Calculated properties

DFT-LDA predicts that intermetallic Cu4In3AuSn4 (I-42m, No. 121) (remark: doubtful) has a DOS near EF (about ±0.4 eV) of 0.373 states/eV per atom.
HISS predicts that intermetallic Rh3Cu6InSn2 (C2/m, No. 12) has a DOS near EF (about ±0.4 eV) of 0.317 states/eV per atom.
r2SCAN meta-GGA gives intermetallic MgLa2 (P4/mmm, No. 123) a DOS near EF (about ±0.4 eV) of 1.196 states/eV per atom.
DFT-LDA gives In2LaSc4Te4Y (I4mm, No. 107) a DOS near EF (about ±0.4 eV) of 0.875 states/eV per atom.
r2SCAN+rVV10+SOC predicts that HfTi2V6Mn3 (Immm) (-3.6% biaxial strain in the (001) plane, other dimensions held) has a DOS near EF (about ±0.4 eV) of 0.918 states/eV per atom.
vdW-DF-cx gives the tantalum gallium boride Ta3Ga2B2 (Immm, No. 71) a DOS near EF (about ±0.4 eV) of 0.351 states/eV per atom.
WC predicts that Fe3CoB2 (Fmm2) has a DOS near EF (about ±0.4 eV) of 0.835 states/eV per atom, a spin polarization near EF of -15.81 % and a highest spin moment of any atom of 1.985 μ_B.
HSE06 hybrid DFT gives intermetallic LiPd2Au9 (P-3m1, No. 164) a DOS near EF (about ±0.4 eV) of 0.258 states/eV per atom.
r2SCAN meta-GGA gives V3PdCu (Fmm2) a DOS near EF (about ±0.4 eV) of 0.873 states/eV per atom.
SCAN+rVV10 predicts that Al6As4GaP3 (C2/m, No. 12) has a DOS near EF (about ±0.4 eV) of 0.325 states/eV per atom.
HSE06 hybrid DFT gives Zr4AuGa (I422) a DOS near EF (about ±0.4 eV) of 0.919 states/eV per atom.
DFT-LDA predicts that SnPbGe2CSi3 (Pm) (remark: doubtful) has a DOS near EF (about ±0.4 eV) of 0.294 states/eV per atom.
HISS predicts that BaIr2Cu (Cm) has a DOS near EF (about ±0.4 eV) of 0.592 states/eV per atom.
r2SCAN meta-GGA predicts that intermetallic MnPt2Ni9 (P-3m1, No. 164) has a DOS near EF (about ±0.4 eV) of 0.826 states/eV per atom, a spin polarization near EF of -60.29 %, a maximum zone-centre phonon frequency ω_max of the modelled cell of 283.8 1/cm, a highest spin moment of any atom of 3.806 μ_B and an excess enthalpy over a mechanical mixture of Pm-3m MnNi3 and Pm-3m PtNi3 of -4.402 meV per atom.
DFT-LDA gives In2B6N5P3 (P3m1) a DOS near EF (about ±0.4 eV) of 0.062 states/eV per atom.
LDA (VWN) gives Ge4Ta3Te4Zr (I4mm, No. 107) a DOS near EF (about ±0.4 eV) of 0.434 states/eV per atom.